monoclinic YAlN$_2$ (#12) / PBEsol (remark: without LO-TO splitting) / highest-frequency Γ mode without LO–TO splitting 793 cm-1
orthorhombic InAlAsSb (#25) / AM05 / volume 29.0 Å³ per atom
monoclinic HfRu$_2$NiSi$_4$ (#6) / PET-OMat-S (machine-learned potential) / bulk modulus B 160 GPa
RuMoN2 (P-6m2) / PET-OMat-S (machine-learned potential) / volume 10.4 Å³ per atom
NaYAsBr (P4/mmm), -1% biaxial strain in the (001) plane / PBEsol (remark: without LO-TO splitting) / highest-frequency Γ mode without LO–TO splitting 199 cm-1
wurtzite GaAs (P63mc), -3% biaxial strain in the (0001) plane / MS2 / theoretical VBM–CBM gap 0.88 eV [observed: GaAs (phase not stated): band gap = 1.43 eV (low-temperature grown)]
orthorhombic TiZrGe$_2$ (#38), in the TiTaGe$_2$ lattice / LDA / total density of states (TDOS) at E$_F$ 0.889 states/eV per atom / ⟨v$_F$⟩ 3.633 10⁵ m/s
hexagonal VB$_2$ (#194) / LDA / theoretical VBM–CBM gap 0.00 eV [observed: VB2 (P6/mmm): band gap = 0 eV (a metal, no gap)]
NaZnO4 (P2/m), +1.5% uniaxial strain along [010], other dimensions held / PBEsol / average nearest-neighbour interatomic distance 1.673 Å / shortest Zn nearest-neighbour distance 2.101 Å / longest center-to-vertex distance in the Zn coordination polyhedron 2.104 Å
V4SSeTe6 (P3m1) / PBEsol (remark: doubtful: it includes the strain energy of another functional's geometry) / enthalpy of formation -0.39 eV per atom
hexagonal WMoS$_2$Se$_2$ (#187) / GFN1-xTB (tight binding) (remark: doubtful: it relaxed to a cell whose proportions differ from the given one's by over 8%; without LO-TO splitting) / highest-frequency Γ mode without LO–TO splitting 398 cm-1
TiCo2Nb (P4/mmm) / PBE (remark: not the ground state) / theoretical VBM–CBM gap 0.00 eV